Simulation summary

With HSE06, we obtain for B2 rhodium aluminide (Pm-3m) a mean density of states in a window of roughly ±0.4 eV centred on E<sub>F</sub> of 0.214 states/eV per atom.
With HSE06+D3(BJ), we obtain for SiTe<sub>2</sub> (silicon ditelluride) (Ibam) (-1.5% equibiaxial strain in (001)) an atomic volume of 30.2 Å^3/atom.
With PBEsol, we obtain for ZnIrBa<sub>2</sub>O<sub>6</sub> (Fm-3m) (at a pressure of 3 GPa) (remark: not the ground state) a lowest Γ-point phonon frequency excluding acoustic modes (imaginary reported as negative) of 108.6 cm⁻¹.
With HSE06, we obtain for ZnCdCs<sub>2</sub>F<sub>6</sub> (Fm-3m) a cell parameter a of 8.734 Å, a calculated density of 5.560 g/cm³ and a mean nearest-neighbour distance of 2.308 Å.
With CAM-B3LYP, we obtain for Rb<sub>2</sub>TeO<sub>2</sub>F<sub>4</sub> (I4/m) a theoretical energy gap of 8.52 eV.
With LAK, we obtain for Pt3Ge (Pm-3m) (on the lattice of Ni3Ge) a theoretical energy gap of 0.00 eV.
Calculations on MnPdO4 (P-1) with r²SCANh yield a net magnetization of 0.00 Bohr magnetons per atom.
Calculations on MnFe2Pt (I4/mmm) with PBEsol (remark: not the ground state) yield an elastic tensor component C<sub>33</sub> of 255.1 GPa, an elastic tensor component C<sub>44</sub> of 77.43 GPa and a largest local spin magnetic moment μ<sub>spin</sub> of 3.108 Bohr magnetons.